{"formula": "YTi2Ga2", "sg": "I4/mmm", "case": "(100) surface, 6.0 Å film", "xc": "HSE06 hybrid DFT", "net spin moment [μ_B/atom]": 0.76}
{"formula": "LiTlSSe", "sg": "I2_12_12_1, No. 24", "case": "Zn(Li), dopant: Zn, 10%", "xc": "HSE06 hybrid DFT", "calculated widest band gap in the vicinity of the Fermi level [eV]": 1.655, "calculated HOMO-LUMO gap [eV]": 0.000}